Simulation summary

## 5-layer stack of BN in Ab Ca Ac Ba Ab stacking, stacking notation starts at the bottom, capitals mark anions
HSE06 on r2SCAN+rVV10 geometries results
remark: not checked against measurements
mean electrostatic potential at layer 2's atoms minus layer 1's (from the bottom): -89.1 mV
mean electrostatic potential at layer 3's atoms minus layer 2's (from the bottom): -3.8 mV
mean electrostatic potential at layer 4's atoms minus layer 3's (from the bottom): -115.1 mV
mean electrostatic potential at layer 5's atoms minus layer 4's (from the bottom): -23.2 mV

## 4-layer MoS₂ with AbA BcB CaC BcB stacking, stacking notation starts at the bottom, capitals mark anions
HSE06 on r2SCAN+rVV10 geometries results
remark: not checked against measurements
mean electrostatic potential at layer 2's atoms minus layer 1's (from the bottom): -43.1 mV
mean electrostatic potential at layer 3's atoms minus layer 2's (from the bottom): -50.4 mV
mean electrostatic potential at layer 4's atoms minus layer 3's (from the bottom): 42.1 mV

## 5-layer stack of WS2 in AbA BcB AbA BcB CaC stacking, stacking notation starts at the bottom, capitals mark anions
r2SCAN+rVV10 results
remark: not checked against measurements
mean electrostatic potential at layer 2's atoms minus layer 1's (from the bottom): -46.0 mV
electron transfer upward from layer 1 to layer 2: 1.66 ×10¹² cm⁻²
mean electrostatic potential at layer 3's atoms minus layer 2's (from the bottom): 54.7 mV
electron transfer upward from layer 2 to layer 3: -1.73 ×10¹² cm⁻²
mean electrostatic potential at layer 4's atoms minus layer 3's (from the bottom): -55.2 mV
electron transfer upward from layer 3 to layer 4: 1.72 ×10¹² cm⁻²

## a 5-layer stack of WSe2 in AbA BaB AcA CaC AcA stacking, sites lettered from the bottom, anions in capitals
rev-vdW-DF2 results
remark: not checked against measurements
mean electrostatic potential at layer 2's atoms minus layer 1's (from the bottom): 9.2 mV
mean electrostatic potential at layer 3's atoms minus layer 2's (from the bottom): -51.6 mV
mean electrostatic potential at layer 4's atoms minus layer 3's (from the bottom): -1.1 mV
mean electrostatic potential at layer 5's atoms minus layer 4's (from the bottom): -9.8 mV